Calculated properties

The (110) surface plane of cubic BP (6.4-Å-thick slab) was studied in PBEsol, where its surface energy per unit area equals 2.19 J m⁻². The (311) surface plane of fluorite-type NiSi$_{2}$ (8.1-Å-thick slab) was studied in PBEsol, where its surface energy per unit area equals 1.56 J m⁻². The (100) surface of ThRu2Ge2 in I4/mmm (8.5 Å film) was studied in PBEsol, where its surface energy per unit area equals 2.04 J m⁻². Within LDA, the (010) surface of TiMo in Cmmm (13.9 Å film) (remark: doubtful: it includes the strain energy of another functional's geometry) is found to have a surface energy per unit area of 2.49 J m⁻². Within PET-MAD-S 1.6 (machine-learned potential), the (0001) surface plane of W$_{2}$Mo$_{5}$ in R$\bar{3}$m, no. 166 (6.3-Å-thick slab) is found to have a surface energy per unit area of 3.36 J m⁻². Within LDA+U, the (11$\bar{2}$0) surface plane of 2H-CuInO$_{2}$ in P6$_{3}$/mmc, no. 194 (5.0-Å-thick slab) (remark: doubtful: it includes the strain energy of another functional's geometry) is found to have a surface energy per unit area of 1.30 J m⁻². The (001) surface of TaSTe in F-43m (10.6 Å film) was studied in PBE, where its surface energy per unit area equals 0.24 J m⁻². Within MACE-MPA-0 (machine-learned potential), the (10$\bar{1}$1) surface plane of PbSb2O6-type SrSb$_{2}$O$_{6}$ in P$\bar{3}$1m, no. 162 (3.5-Å-thick slab) is found to have a surface energy per unit area of 0.86 J m⁻².